LDA run on indium(III) antimonide [No. 156], silicon on the indium site, 1 of 18 replaced finished: calculated E_LUMO − E_HOMO = 0.000 eV
optB88-vdW run on Ga₄As₃Sb [No. 38], neutral hydrogen interstitial defect, 32-site supercell finished: calculated E_LUMO − E_HOMO = 0.000 eV
r2SCAN run on Hg₃STe₂ [No. 156], neutral tellurium vacancy defect (site 1 of 2), 24-site supercell finished: calculated E_LUMO − E_HOMO = 0.000 eV
AM05 run on CdHg₃Se₄ [No. 111], neutral mercury vacancy defect (site 2 of 2), biaxial ε_∥ = -0.5% on (001), 32 atoms/cell finished: calculated E_LUMO − E_HOMO = 0.000 eV